ZnCdSn<sub>4</sub>O<sub>6</sub> [Cm] | PBE | average electron effective mass: 0.76 m0
Ga<sub>3</sub>PAsSb (11-20) [P3m1], 8.1 Å slab | PBE (remark: doubtful: it includes the strain energy of another functional's geometry) | E<sub>surf</sub>: 0.46 J/m2
CsSrICl<sub>2</sub> [P4mm] | PBE | crystallographic density D<sub>x</sub>: 3.185 g/cm3 | average nearest-neighbour interatomic distance: 3.107 Å | unit cell dimension a: 5.705 Å | cell parameter along the c axis: 6.703 Å | mean bond length at the Cl site for 2-fold coordination: 2.869 Å | mean bond length at the I site for 2-fold coordination: 3.351 Å
RbTiPBr<sub>2</sub> [P-6m2] | PET-OMat-S (machine-learned potential) | mean atomic volume: 30.4 A^3/atom
HfZrN<sub>2</sub> [P-6m2], neutral vacant N site, 36-atom simulation cell, with respect to the elemental phases | PBE | formation energy E<sub>f</sub>: 3.32 eV
barium hexafluorostannate [R-3], substitutional In on the Sn site, 1 in 4 | SevenNet-l3i5+D3(BJ) (machine-learned potential) (remark: doubtful: it relaxed to a cell whose proportions differ from the given one's by over 8%) | ΔE<sub>sub</sub>: 2.10 eV
HfTiSi4 [P-1], Sc substituting for Hf, 1 in 6 | PBE | ΔE<sub>sub</sub>: -0.12 eV
CoFe (10-10) [R-3m], 3.6 Å slab | PBE | vacuum work function: 3.49 eV
MnSe<sub>2</sub>, slab model of the (001) surface, film thickness ~9 Å | r²SCAN (remark: not the ground state) | density of electronic states g(E) within roughly 0.2 eV on either side of the Fermi level: 0.485 states/eV per atom | spin polarisation near the Fermi level: -3.19 % | largest atomic spin magnetic moment: 3.531 Bohr magnetons
Cd<sub>2</sub>Zn<sub>2</sub>SSe<sub>3</sub> [Pm] | PBEsol | average electron effective mass: 0.09 m0
NaTlO<sub>2</sub> [R-3m], Cl substitutional on O, substituted fraction x = 1/14 | PBE | calculated largest gap near E<sub>F</sub>: 0.529 eV | calculated highest occupied to lowest unoccupied eigenvalue gap: 0.000 eV
Fe<sub>2</sub>CoPd (0 0 1) [Cmcm], 6.1 Å slab | PBEsol | magnetic moment per atom: 2.03 μB per atom
In3GaAl2Sb6 [P-4m2], neutral Sb vacancy (site 3 of 3), 24-atom cell, from the pure elements | SevenNet-l3i5 (machine-learned potential) | formation energy E<sub>f</sub>: 2.23 eV
Pd<sub>2</sub>GeSi (1 0 0) [Pmn2<sub>1</sub>], 3.4 Å slab | PBE | average nearest-neighbour interatomic distance: 2.321 Å | geometric slab thickness excluding atomic radii: 2.875 Å | minimum distance between any two atoms: 2.308 Å
ZrTiSi<sub>2</sub> [P2<sub>1</sub>/m] | PET-OMAD-S (machine-learned potential) | G<sub>VRH</sub>: 93.09 GPa | VRH Young's modulus: 228.5 GPa
ScSb<sub>2</sub>Se<sub>4</sub>Br, two-dimensional crystal | PBEsol | E<sub>vac</sub> − E<sub>CBM</sub>: 4.31 eV